r2SCAN predicts that a gadolinium-for-lanthanum substitution (GdLa) in Na2LaO6I [R-3] (sublattice concentration 1/7) has a total magnetization of the cell of 7 μB and a maximum site-projected spin moment of 6.742 μB.
rVV10 predicts that Sn2Se3 [R-3m] has a compression modulus of 41 GPa.
r2SCAN gives the (10-11) surface of ThCd2 [P6/mmm] (15.9 Å film) an E_vac − E_F of 3.66 eV.
HSE06 predicts that Cd2ZnS2Te [P3m1] has a theoretical lowest direct band-gap energy E_dir of 0.533 eV.
HSE06 predicts that a germanium-for-iodine substitution (GeI) (site 2 of 2) in a sheet of LiInI4O12 (sublattice concentration 1/8) (remark: doubtful) has an electron affinity χ of 5.82 eV.
PBEsol predicts that MgPtPdGe [F-43m] has a density of states within about 0.4 eV of the Fermi energy of 0.452 states/eV per atom.
PBEsol predicts that In5GaAl3As9 [P1] (close pair) has a pair binding energy (negative = bound) of -0.001 eV.
GAM gives a (110) slab of Rb2CdZn2O4 [C2/m] (13.1-Å-thick slab) an electron affinity χ of 2.20 eV.